Computed values

| compound | system | method | remark | initial-state contribution to the O 1s binding energy shift from the average over O atoms in the defect-free film [eV] | defect-induced initial-state shift in the O 1s binding energy of the same atom [eV] |
|---|---|---|---|---|---|
| amorphous Ga-Zn mixed oxide with a molar Ga-to-Zn ratio of 5:1 | O atom (bonded to 3 Ga; 2.69 Å from the defect) at interstitial H (charge -1; as a hydroxyl; nearest metals Ga at 2.6 Å, Zn at 2.7 Å, Ga at 3.1 Å, Ga at 3.2 Å and Ga at 3.3 Å) | r²SCAN | not checked against measurements; a learned potential made the glass; metals trap two of the electrons, and in HSE06 such forms are almost never as stable as charge +1; includes a lasting rearrangement of the glass; without the cell's charged background, about 0.2 eV higher per unit of positive charge; with the core hole its sign may differ | 0.76 | 0.03 |